Calculated properties

formula	space group	functional	result
KNaCdTe2	I-4m2	r²SCAN+rVV10	shortest Cd–Te bond length 2.94 angstrom; shortest Na–Te bond length 2.94 angstrom; shortest K–Te bond length 3.86 angstrom
PdGa2	Cmce	r2SCAN	plasma frequency ω_p 6.31 eV; v_F,rms 8.80 ×10⁵ m/s; electrical resistivity times electron MFP 11.3 ×10⁻¹⁶ Ω m²; min. plasma freq. 4.69 eV; Drude plasma energy (maximum over directions) 7.04 eV; ρλ along the most favorable axis 9.50 ×10⁻¹⁶ Ω m²
Ca2IrZn2	C2/m	r2SCAN	DOS(E_F) (with SOC) 0.44 per eV per atom; cohesive energy including spin-orbit coupling 3.09 eV atom⁻¹
Ti4Fe	I4/m	r2SCAN	stiffness coefficient c11 188 GPa; stiffness coefficient c12 98.0 GPa; stiffness coefficient c13 68.0 GPa; stiffness coefficient c33 190 GPa; stiffness coefficient c44 50.4 GPa; stiffness coefficient c66 47.6 GPa
NaSmCl4	P-1	r²SCAN+rVV10	average Bader volume of Na 9.5 Å^3; average Bader volume of Sm 17.0 Å^3; average Bader volume of Cl 31.1 Å^3
RbCoPuCl6	P312	r²SCAN+U	average Rb Bader charge 0.90 e; average Co Bader charge 1.29 e; average Pu Bader charge 2.07 e; average Cl Bader charge -0.71 e
Ni14IrPt	Amm2	r2SCAN	magnitude of the Ir spin magnetic moment with spin-orbit coupling 0.48 μB; magnitude of the Pt spin magnetic moment with spin-orbit coupling 0.25 μB; total spin mag. moment incl. SO coupling 11.10 μB per formula unit
Sc2Zn3Ge	Pmm2	r2SCAN	volume per atom 17.1 A^3/atom